Simulation summary

At the DD-RSH-CAM level, Al2Ga2P3Sb in No. 5 (6 GPa) shows a calculated energy gap of 1.6 eV.
According to HSE06, Cd3SeTe5Zn3 in No. 156 (+2% uniaxial strain parallel to [0001]) has a calculated energy gap of 1.1 eV.
According to rev-vdW-DF2, monoclinic aluminum orthoniobate in No. 12 (+1.5% uniaxial strain parallel to [010]) has a calculated energy gap of 3.5 eV.
At the r²SCAN0 level, BrI2Lu in No. 11 (-1.5% (010) biaxial strain) shows a calculated energy gap of 4.4 eV.
At the HSE06 level, Al6HfTi3Zr2 in No. 12 shows a calculated energy gap of 0.0 eV.
According to HSE06, AuLaSn in No. 186 (-1% (0001) biaxial strain) has a calculated energy gap of 0.0 eV.
According to GW (G0W0 from PBE), S2SeZn3 in No. 156 (+3% (0001) biaxial strain) has a calculated energy gap of 2.6 eV.
At the PBEsol level, BaSb2O6 in P-31m shows a calculated energy gap of 3.0 eV.
At the PBEsol level, Zr5CN4 in P-6m2 shows a calculated energy gap of 0.0 eV.
As measured, BeO (P63mc) at ambient pressure has a band gap of 10.6 eV. According to DD-r²SCANH, BeO in P63/m (at 4.5 GPa) has a calculated energy gap of 10.4 eV.
According to HSE06, C2Cr2Nb in No. 166 has a calculated energy gap of 0.0 eV.
According to HSE06, rubidium azide in No. 123 (using the KN3 cell parameters) has a calculated energy gap of 5.1 eV.